compound & space group & method & number of electrons in occupied 5d states per Au atom & EF-referenced center of mass of the occupied Au 5d partial DOS [eV] & number of electrons in occupied 3p states per Al atom & EF-referenced center of mass of the occupied Al 3p partial DOS [eV] \\
\hline
Sr2Au2Al & No. 15 & DFT-r2SCAN & 9.8 & -4.94 & 2.9 & -2.38 \\